First-principles data

* monoclinic CrPt2Al4 in C2/m: DFT-r2SCAN density of states within about 0.4 eV of the Fermi energy 0.177 states/eV per atom, maximum atom-resolved spin moment 3.314 Bohr magnetons
* tetragonal Ca2Ir4ZnP3 in P-4m2, V_Ir (q = 0) center (site 3 of 3), 30-atom cell: DFT-HSE06 density of states within about 0.4 eV of the Fermi energy 0.260 states/eV per atom
* tetragonal MnCo2Ga4 in P4/mmm, B_i (q = 0) center, 28-atom cell: DFT-PBEsol (remark: doubtful: it relaxed to a cell whose proportions differ from the given one's by over 8%) density of states within about 0.4 eV of the Fermi energy 0.595 states/eV per atom, spin polarization around the Fermi energy -8.59 %, net magnetic moment of the simulation cell (spin only) 2.334 Bohr magnetons, maximum atom-resolved spin moment 1.727 Bohr magnetons
* tetragonal ordered In0.5Al0.5S in I4/mcm: DFT-PBEsol density of states within about 0.4 eV of the Fermi energy 0.091 states/eV per atom